{"formula": "a free-standing (101) film of 6 cation layers cut from polar orthorhombic (Pca21) ZrO2", "case": "polar axis c, with 3 H2O taken up on each face and 1 × (H⁺ taken off on the positive face and H⁺ added on the negative face) per 37 Å² cell", "xc": "r2SCAN on r2SCAN+rVV10 geometries", "remark": "not checked against measurements; sensitive to the arrangement of H", "vacuum level at the polarization's positive face minus that at its negative face [eV]": 1.25}
{"formula": "a-In–Ga–Zn–O with cation ratio In:Ga:Zn = 1:4:1", "case": "Ga atom (bonded to 4 O at 1.82 to 1.94 Å), no defects, quench #2", "xc": "LAK on r2SCAN geometries", "remark": "such values missed their lab check; a learned potential made the glass", "quadrupole coupling C_Q of ⁷¹Ga [MHz]": 24.1}
{"formula": "isolated system of one neutral titanium atom and one neutral tellurium atom", "case": "lowest state found, E(AB) − E(A) − E(B)", "xc": "scalar-relativistic MP2", "remark": "not checked against measurements; less sure, as one determinant describes the pair poorly", "interaction energy (1.3 Å apart) [eV]": 51.04, "interaction energy (1.4 Å apart) [eV]": 33.98}
{"formula": "GaAs", "case": "copper interstitial defect (Cu_i), net charge +1 e", "xc": "PBEsol", "remark": "rough, as an atom is too loosely held to be harmonic; rough, as it relaxed to another structure than r2SCAN's; that move may be an artifact of one k-point", "stretching force constant between Cu and As (the 4 nearest As) [eV/Å²]": 2.1, "stretching force constant between Cu and Ga (the 6 nearest Ga) [eV/Å²]": 0.7}
{"formula": "Al_Zr defect 4.3 Å beneath the Si-terminated (021) surface of ZrSi2", "case": "axes c < a < b", "xc": "rev-vdW-DF2", "remark": "this method missed its lab check on pure metals; reference state: metastable, as a structure with a displaced host atom lies lower", "segregation energy (from the like site 4.6 Å deep, negative if this site is favored) [eV]": 0.10}
{"formula": "Mo3Al", "sg": "Pm-3n", "case": "Si on Al's site", "xc": "LAK + defect scattering theory", "remark": "not checked against measurements", "residual resistivity in the dilute limit [μΩ cm per at.%]": 1.58}
{"formula": "amorphous InGaZnO4 (cooled at 3 K/ps)", "case": "H atom (neighbours Ga at 1.61 Å (which has 3 O), Zn at 1.72 Å (3 O); nearest O at 2.54 and 2.77 Å) at an O vacancy holding one H (charge +1; as H on metal; the missing O was bonded to 2 Ga and 1 Zn; nearest metals Ga at 1.7 Å, Zn at 1.8 Å, Ga at 2.1 Å, Zn at 3.6 Å and In at 3.6 Å)", "xc": "r2SCAN", "remark": "such values missed their lab check, which had only other elements; a learned potential made the glass; includes a lasting rearrangement of the glass", "quadrupole coupling C_Q of ²H [MHz]": 0.100, "field-gradient asymmetry η": 0.12}
{"formula": "a-TiO2 (4.1 OH/nm²) bearing O-MoCl4* from O-H* + MoCl5 → O-MoCl4* + HCl", "case": "reaction MoCl4* + H2 → MoHCl3* + HCl, supercell area of 1.46 nm²", "xc": "rev-vdW-DF2//r2SCAN+rVV10", "remark": "not checked against measurements; one patch of a glass that a learned potential made", "activation barrier (from the adsorbed state) [eV]": 1.24, "transition-state energy (relative to the separated reactants) [eV]": 1.16, "reaction energy (from the separated reactants to the adsorbed products) [eV]": 1.04, "reaction energy (from the separated reactants to the separated products) [eV]": 1.54, "reaction energy (from the separated reactants to the separated products, with the surface annealed) [eV]": 1.06, "desorption energy of the gaseous product [eV]": 0.50}
{"formula": "reaction Ni(iPr-dad)2(g) + 2 SiH3Cl(g) → NiSi(s) + 10/3 CH3CHCH2(g) + SiCl2(g) + 2 CH3CN(g) + 2 HCN(g) + 5 H2(g)", "case": "iPr-dad: 1,4-diisopropyl-1,4-diazabutadiene", "xc": "r2SCAN+rVV10//rev-vdW-DF2", "remark": "this method missed its lab check, putting depositions too far uphill", "electronic reaction energy [eV]": 8.03, "reaction free energy with each gas at 1 bar (200 °C) [eV]": -0.89, "reaction free energy with each gas at 1 bar (300 °C) [eV]": -2.51, "reaction free energy with each gas at 1 bar (400 °C) [eV]": -4.13}
{"formula": "reaction Pb(OH)2(g) + e⁻ → Pb(OH)⁺(g) + OH(g) + 2e⁻", "xc": "B2GP-PLYP-D3(BJ)//ωB97X-D3(BJ)", "remark": "not checked against measurements", "thermochemical threshold energy at 0 K [eV]": 10.35}
{"formula": "Ru(cyclo[C(CH(CH3)2)CHCHC(CH2)CHCH])(chd) adsorbed on Ru(0001)", "case": "chd: 1,3-cyclohexadiene", "xc": "rev-vdW-DF2", "shortest bond from adsorbate Ru to surface Ru [Å]": 2.31, "shortest bond from adsorbate C to surface Ru [Å]": 2.13, "shortest bond from adsorbate H to surface Ru [Å]": 1.99, "longest Ru-C bond length within the adsorbate [Å]": 2.30, "longest C-C bond length within the adsorbate [Å]": 1.54}
{"formula": "Ga0.75Sc0.25N in the NaCl (B1) structure containing 12.5% yttrium on the metal sites", "case": "fully relaxed, single Ga30Sc12Y6N48 SQS", "xc": "HSE06 on r2SCAN+rVV10 geometries", "remark": "not checked against measurements", "highest filled level relative to the wurtzite phase's (aligned at the anions) [eV]": 0.57, "lowest empty level relative to the wurtzite phase's (aligned at the anions) [eV]": -0.08}
{"formula": "W (110), bare", "case": "reaction HfCp2Cl2 → Hf(C5H5)2Cl* + Cl* (HfCp2Cl2 = dichlorobis(cyclopentadienyl)hafnium) at a full inhibitor layer of acetylacetone (enol) (bound by Hacac → C5H7O2* + ½ H2; 2.7 per nm²), supercell area of 1.48 nm²", "xc": "optB88-vdW//r2SCAN+rVV10", "remark": "not checked against measurements; a product has no bond to the surface, and might desorb; other bonds change too; the inhibitors move aside, over an unknown barrier", "reaction energy (from the separated reactants to the adsorbed products) [eV]": -0.05}
{"formula": "F/NiAl(110), CsCl-type substrate, one adsorbed F atom per cell", "case": "93 Å² surface supercell", "xc": "r2SCAN", "mean Al-F bond length between added atoms and the substrate [Å]": 1.68}
{"formula": "Mo(110) with one threefold-site O atom per two top-layer Mo atoms (2×1 periodicity)", "case": "Cl atom (in Cl4Ta; bonded to Ta, and to Mo of the surface) of reacted TaCl5 (split into Cl4Ta (on Mo and O) and Cl (on Mo)), surface coverage 0.89 nm⁻²", "xc": "r2SCAN+rVV10", "remark": "other products may be lower", "bond length Cl-Ta [Å]": 2.46, "bond length Cl-Mo (to the surface) [Å]": 2.56, "height above the adsorbate-free surface's top heavy atom [Å]": 1.5}
{"formula": "Hf0.5Zr0.5O2:Ba (Pca2₁, 3.12% cation-site substitution, 1.56% of O sites vacant for charge balance)", "case": "single-domain (001) epitaxial film at +2% in-plane biaxial strain, single Zr16Hf15BaO63 SQS, 1 ∥ long axis, 3 ∥ polarization defined relative to the fluorite phase", "xc": "PBEsol", "remark": "not checked against measurements", "piezoelectric constant d33,f of a clamped film (along its normal) [pm/V]": -6.45}
{"formula": "cubic Cu3Au", "sg": "Pm-3m", "case": "glide on (111) with slip vector 1/2[1-10], interlayer gap 2.09 Å at the cut, pre-compressed by 3% along the slip-plane normal, stress held constant and its work counted", "xc": "PBEsol on r2SCAN geometries", "remark": "not checked against measurements", "unstable stacking fault energy (also relaxed sideways) [mJ/m²]": 382}
{"formula": "single interstitial Mg atom in a-Al2O3", "case": "Fermi level at the middle of the band gap", "xc": "PBEsol on r2SCAN geometries", "remark": "not checked against measurements; a learned potential made the glass", "most stable charge state [e]": 2}
{"formula": "gaseous [LaBr3]2", "xc": "PBE0-D3(BJ)", "shortest La-Br distance (centre to ligand) [Å]": 2.715, "longest La-Br distance (centre to ligand) [Å]": 3.240, "intrinsic atomic orbital charge on the central La [e]": 1.00, "Bader charge on the central La [e]": 2.02, "distance between the two central atoms [Å]": 3.934}
{"formula": "β-Si3N4", "sg": "P63/m", "case": "magnesium–vacancy defect pair (MgSi–VN), charge -2, spin 1/2, on the N site with 3 Si at a mean 1.73 Å, about Cs symmetry, nucleus: Si with 3 N at 1.77 to 1.78 Å, 2.95 Å from the atom with the most spin", "xc": "HSE06", "remark": "the isotropic part lacks core polarization", "isotropic ²⁹Si hyperfine coupling a [MHz]": -712, "axial ²⁹Si hyperfine coupling b (A∥ = a + 2b) [MHz]": -33.6}
{"formula": "gaseous HfCl(OMe)⁻", "case": "anion of: chloro(methoxo)hafnium", "xc": "ωB97M-V//ωB97X-D3(BJ)", "ground-state spin multiplicity": 2}
{"formula": "hexagonal LiIr", "sg": "P-6m2", "case": "after r2SCAN structural relaxation", "xc": "r2SCAN with spin–orbit coupling", "mean Fermi velocity [×10⁵ m/s]": 6.45}
{"formula": "Cu2O(100) with 5.6 bridging OH per nm² (a model of copper's native oxide)", "case": "reaction C6H11* + H2 → C6H12 + H* at a full inhibitor layer of 3-hexyne (bound by hexyne + H* → C6H11*; 2.8 per nm²), 1.43 nm² cell, gas at 10 Pa", "xc": "transition-state theory on rev-vdW-DF2//r2SCAN+rVV10", "remark": "r2SCAN+rVV10 missed its lab check on layers' densities and losses; a spin crossing wasn't calculated; with estimated vibrations", "log10 of the net rate per site in s⁻¹, ignoring competing reactions (150 °C)": -19.2, "log10 of the net rate per site in s⁻¹, ignoring competing reactions (250 °C)": -14.8, "log10 of the net rate per site in s⁻¹, ignoring competing reactions (350 °C)": -11.8, "log10 of the net rate per site in s⁻¹, ignoring competing reactions (450 °C)": -9.6}
{"formula": "the gas-phase dissociative ionization e⁻ + BH2(NHtBu) → BH2⁺ + NHtBu + 2 e⁻", "xc": "CCSD(T)//ωB97X-D3(BJ)", "remark": "not checked against measurements", "thermochemical threshold energy at 0 K [eV]": 14.05}